[r²SCAN+rVV10] amorphous InGaZnO4, one Ne atom, at one cell's bottleneck, in a ring of 2 Ga, 2 In, 1 Zn and 5 O atoms, centred 1.79 Å from the nearest atom of the undisturbed glass, closest contact Ne to O 2.31 Å, at the transition state (remark: a learned potential made the glass; bonds of the glass change): net Bader charge of the neon atom = -0.07 e, max. atomic displ. (host atoms) = 1.75 Å, glass strain energy = 0.94 eV, ΔE_strain remaining in the host after gas removal = 0.45 eV